First-principles data

With PBE0-D3(BJ)//ωB97X-D3(BJ), we obtain for the gas-phase DI channel e⁻ + MnO₂F → 2e⁻ + MnO₂⁺ + F (remark: not checked against measurements; the double hybrid and the other functionals disagree; a ground state's spin is unsure) a thermochemical threshold energy at 0 K of 14.51 eV.
With r²SCAN+rVV10, we obtain for a 3-atom Ir cluster on the bare TaC(100) surface (lowest heaped or upright form) a shortest Ir-Ir distance within the cluster of 2.39 Å, a shortest distance to a surface C atom of 1.93 Å, a net Bader charge on the cluster of -1.23 e, a net Hirshfeld spin moment on the cluster of 0.0 μB and an adhesion energy against the free cluster frozen in this shape (positive if bound) of 10.34 eV.